Simulation summary

crystal, case, theory, result
fourth transition state in the aqueous cleavage of the Y-O bond of Y(OH)2(H2O)-OSi(OH)3 (a cluster model of a silicate of Y) by HF2⁻, "3 further explicit waters, etchant at 1 mol/L, a path on which the metal first binds the new group; at this point: Y-O breaks", B3LYP-D4/C-PCM, Y-O bond distance (bond to the leaving group) 3.471 Å; modulus of the imaginary frequency ωi 78 1/cm
the second intermediate in the aqueous cleavage of the Y-O bond of Y(OH)F(H2O)-OY(OH)2(H2O) (a cluster model of Y2O3) by H3PO4, "3 further explicit waters, etchant at 1 mol/L, a path on which the metal first binds the new group; at this point: with the bond whole and a new group other than water on the metal", B3LYP-D4/C-PCM, Y-O bond distance (bond to the leaving group) 2.238 Å
the first intermediate in the aqueous cleavage of the Y-O bond of YF2(H2O)-OY(OH)2(H2O) (a cluster model of Y2O3) by F⁻, "3 further explicit waters, etchant at 1 mol/L, a path on which the metal first binds the new group; at this point: with the bond whole and a new group other than water on the metal", B3LYP-D4/C-PCM, Y-O bond distance (bond to the leaving group) 2.314 Å
the first transition state in the aqueous cleavage of the Y-O bond of Y(OH)2(H2O)-OY(OH)2(H2O) (a cluster model of Y2O3) by HF2⁻, "3 further explicit waters, etchant at 1 mol/L, a path on which the metal first binds the new group; at this point: Y-F forms", B3LYP-D4/C-PCM, Y-O bond distance (bond to the leaving group) 2.224 Å; modulus of the imaginary frequency ωi 89 1/cm; bond-forming Y–F distance 3.060 Å; angle between the forming bond and the leaving-group bond 90 °
the first transition state in the aqueous cleavage of the Y-O bond of Y(OH)2(H2O)-OY(OH)2(H2O) (a cluster model of Y2O3) by HF with H3O⁺, "3 further explicit waters, etchant at 1 mol/L, its parts already together, a path on which the metal first binds the new group; at this point: Y-F forms", B3LYP-D4/C-PCM, Y-O bond distance (bond to the leaving group) 2.236 Å; modulus of the imaginary frequency ωi 112 1/cm; bond-forming Y–F distance 2.878 Å; angle between the forming bond and the leaving-group bond 75 °
gaseous Y(OiPr)3, -, PBE0-D3(BJ), Y-O bond length (central atom to ligand) 2.026 Å; IAO net atomic charge on the central yttrium atom 1.41 e; atoms-in-molecules (AIM) charge of the central Y atom 2.24 e
third intermediate in the aqueous cleavage of the Y-O bond of Y(OH)2(H2O)-OSi(OH)3 (a cluster model of a silicate of Y) by H2O2 (keeping its O-O bond), "3 further explicit waters, etchant at 1 mol/L, a path on which the metal first binds the new group; at this point: with the bond whole and a new group other than water on the metal", B3LYP-D4/C-PCM, Y-O bond distance (bond to the leaving group) 2.460 Å
second intermediate in the aqueous cleavage of the Y-O bond of Y(OH)2(H2O)-OSi(OH)3 (a cluster model of a silicate of Y) by HF2⁻, "3 further explicit waters, etchant at 1 mol/L, a path on which the metal first binds the new group; at this point: with the bond whole and a new group other than water on the metal", B3LYP-D4/C-PCM, Y-O bond distance (bond to the leaving group) 2.329 Å